We ran PBE0-D3(BJ)//ωB97X-D3(BJ) on the gas-phase electron-impact dissociative ionization e + CuF2 → CuF⁺ + F + 2e (remark: not checked against measurements) and found that its thermochemical onset at 0 K is 14.08 eV. When gas-phase dissociative attachment (e + Sr(O2CH)2 → O2CH⁻ + Sr(O2CH)) is calculated with PBE0-D3(BJ)//ωB97X-D3(BJ) (remark: not checked against measurements), the thermochemical onset at 0 K is 2.08 eV.